{"compound": "t-zirconium(IV) oxide", "method": "PBEsol", "lattice constant a [Å]": 3.576, "lattice constant c [Å]": 5.165, "density [g/cm³]": 6.195, "mean distance to the nearest neighbour [Å]": 2.068, "shortest distance from Zr to its first shell of neighbours [Å]": 2.068, "longest distance from Zr to its first shell of neighbours [Å]": 2.068, "observed": "a = 5.11 Å (tetragonal, face-centred fluorite-type cell), density = 6.1 g/cm³ (tetragonal)"}
{"compound": "monoclinic BaCoSi", "space_group": "P21/c", "method": "PBE", "lattice constant a [Å]": 12.35, "lattice constant b [Å]": 6.631, "lattice constant c [Å]": 7.465, "β of the conventional cell [°]": 99.40}